We ran GGA-PBEsol on monoclinic cesium rubidium lithium phosphide (Cs3RbLi2P2) (No. 6) (-3% uniaxial strain along [100]) (remark: doubtful) and found that its total (electronic + ionic) dielectric constant is 15.4. When orthorhombic vanadium tungsten carbide (V2W2C3) (No. 44) is calculated with GGA-PBEsol, the incompressibility is 315 GPa. We ran BEEF-vdW on trigonal Pt-Ni compound Pt7Ni2 (No. 162) and found that its calculated band gap E_g is 0.00 eV. When BaZnH2O2At2 (Cm) is calculated with HSE, the mean bond length between the Zn site and its 3 nearest neighbours is 2.191 Å. We ran HSE06+D3(BJ) on triclinic Al4Se4BrClI2 (No. 1) (remark: doubtful) and found that its harmonic mean of the directional hole effective masses is 0.636 m_0. We ran SevenNet-l3i5 (machine-learned potential) on tetragonal rubidium manganese lead sulfide (Rb2MnPbS4) (No. 121) (remark: not the ground state; doubtful: this method may have relaxed the cell to another structure than the given one) and found that its formation energy from the elements is -0.71 eV atom⁻¹. When rhombohedral GeBi2Te4 (No. 166) is calculated with rVV10, the formation energy from the elements is -0.19 eV atom⁻¹. Experiment gives it a formation enthalpy of -114 kJ/mol, or -0.169 eV/atom. When monoclinic Zr4P2Se3S (No. 6) is calculated with rVV10 (remark: doubtful), the mean density of states in a window of roughly ±0.2 eV centred on E_F is 0.378 states/eV per atom. When monoclinic In3AlSbAs3 (No. 6) is calculated with GGA-PBEsol, the average volume per atom is 28.2 Å^3/atom. When Li3Nb2BiO9 (P-3m1) is calculated with HSE, the average volume per atom is 12.6 Å^3/atom. We ran HSE on monoclinic calcium silver gold oxide (Ca2AgAuO4) (No. 12) and found that its lowest ω_opt(Γ) (< 0 if imaginary) is 76.03 cm-1. When tetragonal strontium hafnium sulfide (Sr2HfS4) (No. 139) is calculated with MACE-MPA-0 (machine-learned potential), the formation energy from the elements is -1.84 eV atom⁻¹. We ran rVV10 on trigonal SnPtS2Se2 (No. 156) and found that its formation energy from the elements is -0.38 eV atom⁻¹. When CaSc2Au3 (P4/mmm) is calculated with r²SCAN, the average volume per atom is 20.7 Å^3/atom. When tetragonal Pd-Au-In compound Pd2AuIn (No. 123) is calculated with RPA@r²SCAN, the formation energy from the elements is -0.50 eV atom⁻¹. When ScIn2AlN4 (Cmmm) is calculated with optB88-vdW, the calculated band gap E_g is 0.98 eV.